Computed values

Crystal; Space group; Case; Theory; Strain-induced change in total energy [meV atom⁻¹]; Stress along the uniaxial loading direction (positive for tension) [GPa]
TiZnAl; P63/mmc; -1% uniaxial strain along [1-100]; r²SCAN; 1.004; -2.163